Simulation summary

[LAK with a full core hole on r2SCAN geometries] amorphous InGaZnO4 of low density (4.75 g/cm³), O atom (neighbours Ga at 1.80 Å (which has 4 O), Zn at 1.90 Å (4 O), Zn at 2.01 Å (4 O); 1.72 Å from the defect) at an O vacancy (charge +2; the missing O was bonded to 1 In, 1 Ga and 1 Zn; nearest metals Zn at 1.7 Å, In at 2.3 Å, Ga at 2.3 Å, Ga at 3.3 Å and Zn at 3.5 Å), 1 eV broadening, energy scale calibrated to ZnO's measured peak (remark: not checked against measurements; a learned potential made the glass): O K-edge σ_abs at peak 1 of 2 = 1.41 Mb, O K-edge XAS intensity at the top of peak 2 of 2 (as a cross section) = 0.47 Mb